Calculated properties

Compound, Space group, Case, Method, Remark, Result
the gas-phase ligand exchange GeCl4 + SiH2Cl2 → GeHCl3 + SiHCl3, -, -, PW6B95-D3(BJ)//ωB97X-D3(BJ), not checked against measurements, "activation enthalpy at 298 K (from separated reactants, singlet path) 154.9 kJ/mol"
TaN, P-6m2, "WC-type structure, under a constant hydrostatic pressure of 4 GPa, in tension along [0001], other stresses relaxed, stress and strain counted from the hydrostatic state", r2SCAN, past the first instability in r2SCAN, strain enthalpy (at 32.5% tensile strain) 1767.9 meV/atom; strain enthalpy (at 35% tensile strain) 1968.1 meV/atom; strain enthalpy (at 37.5% tensile strain) 2163.8 meV/atom
clean CoSi2(111) with the surface stacking sequence Si/Co/Si, -, "surface Co atom (bonded to 7 Si, and to C of the adsorbate; 0.6 Å below the adsorbate-free surface's top heavy atom) beside intact adsorbed COS, coverage 0.91 per nm²", r2SCAN ΔSCF on r2SCAN+rVV10 geometries, "its lab check passed, but had no case like this; its calibration, in a metal, may not carry over; at best metastable, as a reacted form is lower", "core-level Co 2p3/2 binding energy (from the Fermi level, calibrated to one measured line) 778.89 eV"
YF3 (bulk), Pnma, etch reaction YF3(s) + HCOOH(g) → YF2(HCOO)(g) + HF(g), HSE06-D3(BJ)//r2SCAN+rVV10, only r2SCAN+rVV10 has a lab check's verdict, overall reaction energy per atom removed 4.09 eV
isolated neutral Co–In atom pair, -, "lowest electronic state found, relative to the separate atoms", scalar-relativistic Hartree-Fock, not checked against measurements, interaction energy (1.3 Å apart) 45.97 eV; interaction energy (1.4 Å apart) 30.79 eV; interaction energy (1.5 Å apart) 20.83 eV; interaction energy (1.6 Å apart) 14.37 eV; interaction energy (1.8 Å apart) 7.215 eV; interaction energy (2 Å apart) 3.585 eV
gas-phase dissociation TaCl5(NMe3) → TaCl5 + NMe3, -, -, B2GP-PLYP-D3(BJ)//ωB97X-D3(BJ), not checked against measurements, bond dissociation energy at 0 K 1.22 eV
pristine Mo(110), -, "C atom (bonded to 3 H and S) of intact adsorbed MeSO3H, coverage 0.89 per nm²", PBEsol ΔSCF on r2SCAN+rVV10 geometries, "its lab check passed, but had no case like this; at best metastable, as a reacted form is lower; the hole is probably overscreened in this small cell; a charge-transfer final state, so the main line may lie higher", "core-level C 1s binding energy (from the Fermi level, calibrated to one measured line) 287.09 eV"
zircon-type HfSiO4, -, Ti_Si center, r2SCAN, this charge state isn't settled, "distance from the Ti atom to its nearest neighbour, O (charge +1) 1.76 Å; displacement of the Ti atom from the lattice site (charge +1) 0.06 Å"
a-InGaZnO (In:Ga:Zn = 10:1:1), -, "O atom (neighbours In at 2.11 Å (which has 5 O), In at 2.25 Å (6 O), In at 2.25 Å (5 O), In at 2.30 Å (5 O)), defect-free, quenched sample 4, 1 eV broadening, energy scale calibrated to ZnO's measured peak", LAK with a full core hole on r2SCAN geometries, such values missed their lab check; a learned potential made the glass, onset of the O K-edge absorption (where the cross-section reaches 0.25 Mb) 531.26 eV; centroid of the O K-edge absorption (over 528 to 548 eV) 537.99 eV; peak energy of the O K-edge absorption (1st of 3 peaks) 532.9 eV; peak energy of the O K-edge absorption (2nd of 3 peaks) 537.9 eV; peak energy of the O K-edge absorption (3rd of 3 peaks) 540.3 eV
180° domain wall on the (10-10) plane in wurtzite Al0.667Lu0.333N, -, "the zigzag inversion boundary IDB*, one random arrangement of 216 sites", r2SCAN on r2SCAN+rVV10 geometries, not checked against measurements, "wall energy 154 mJ/m²; mean barrier for the wall to move one step, held flat 376 mJ/m²"
a-InGaZnO (In:Ga:Zn = 4:2:3), -, "In atom (bonded to 5 O; 3.14 Å from the defect) at an O vacancy (charge 0; the missing O was bonded to 2 In and 1 Ga; nearest metals Ga at 1.6 Å, In at 1.8 Å, In at 1.9 Å, In at 3.1 Å and Ga at 3.3 Å)", LAK on r2SCAN geometries, "such values missed their lab check, which had only other elements; a learned potential made the glass", quadrupole coupling C_Q of ¹¹⁵In 203 MHz
a-InGaZnO4 at a low density of 4.75 g/cm³, -, "Zn atom (bonded to 4 O and 1 H; to 5 O without the defect; 1.68 Å from the defect) at an O vacancy holding one H (charge +1; as H on metal; the missing O was bonded to 1 In, 1 Ga and 2 Zn; nearest metals Zn at 1.7 Å, Zn at 1.9 Å, Ga at 2.2 Å, In at 2.5 Å and Zn at 3.1 Å)", LAK on r2SCAN geometries, such values missed their lab check; a learned potential made the glass, quadrupole coupling C_Q of ⁶⁷Zn 17.6 MHz
inward H diffusion at Pd(100), -, "1.6 H atoms/nm², from its most stable site up to 2.15 Å deep to that 2.15 to 4.3 Å deep", BEEF-vdW on rescaled rev-vdW-DF2 geometries, -, overall barrier (without zero-point energy) 0.20 eV
Ir(111) with a terrace F density of 3.9 per nm², -, "etch step *IrF5 + *F → IrF6(g) (the Ir is an adatom, and takes F from the terrace), 1.02 nm² cell", r2SCAN+rVV10, the open-shell product is less sure, zero-point correction to the reaction energy (to the separated products) 0.03 eV
diamond cubic Si, -, "Li_i center, charge +1, no free-carrier scattering", HSE06 (partly with r2SCAN force constants) + T-matrix and Boltzmann transport, the same calculation in r2SCAN missed its lab check on dopants that give free carriers, threshold defect concentration (lowering the lattice thermal conductivity at 300 K by 10%) 5.3e+19 cm⁻³
monoclinic Ga2O3, -, "Fe_Ga center, in its lowest form at each charge", HSE06, the spin is unsure; the supercell may bias an open shell's anisotropy; not checked against measurements, "slope of the formation energy with tensile biaxial strain in the (001) plane (charge +1, Fermi level at the valence band top) 27 meV/%; slope of the formation energy with tensile strain under uniaxial stress along [100] (charge +1, Fermi level at the valence band top) 31 meV/%"